Calculated properties

1. PtBa$_2$O$_4$ (space group Pbam): HSE06 hybrid DFT volume per atom 16 Å^3/atom
2. AgV (space group Pmma): vdW-DF mean density of states in a window of roughly ±0.2 eV centred on E$_F$ 1.120 states/eV per atom, avg. Fermi velocity v$_F$ 2.757 10⁵ m/s
3. MgAg2SiS4 (space group I-42m), at 4 GPa: DFT-LDA lowest zone-center optical phonon frequency (negative if imaginary) 38.03 cm^-1, direction-averaged optical dielectric constant 6.393, polarization-averaged long-wavelength refractive index 2.529, refractive index difference n$_e$ − n$_o$ 0.143
4. Hf2V2N3 (space group Imm2): HSE12 mean density of states in a window of roughly ±0.2 eV centred on E$_F$ 0.349 states/eV per atom
5. Cr$_3$VSe$_5$S (space group P1): r2SCAN meta-GGA avg. distance from S to its 4 NNs 2.428 Å
6. Cd3HgZn2Se6 (space group P1): MACE-MPA-0 (machine-learned potential) heat of formation -0.6 eV per atom
7. Cs4SeS5 (space group Cm), on the lattice of Fr4SeS5: TM computed minimum direct band gap 1.477 eV
8. B11 AgTi (space group P4/nmm): r2SCAN meta-GGA mean density of states in a window of roughly ±0.2 eV centred on E$_F$ 0.404 states/eV per atom, avg. Fermi velocity v$_F$ 4.530 10⁵ m/s
9. Rb$_6$OTe$_2$ (space group P-3m1): GGA-PBEsol direction-averaged optical dielectric constant 4.219, polarization-averaged long-wavelength refractive index 2.054
10. ordered W$_{0.5}$Mo$_{0.5}$Pt (space group Pmm2): AM05 mean density of states in a window of roughly ±0.2 eV centred on E$_F$ 0.726 states/eV per atom, avg. Fermi velocity v$_F$ 3.661 10⁵ m/s
11. Mo$_3$Nb$_2$Hf (space group Cmmm): HSE06 hybrid DFT heat of formation 0.0 eV per atom
12. VSnS2Se2 (space group P-3m1): r2SCAN+rVV10 lowest zone-center optical phonon frequency (negative if imaginary) 19.84 cm^-1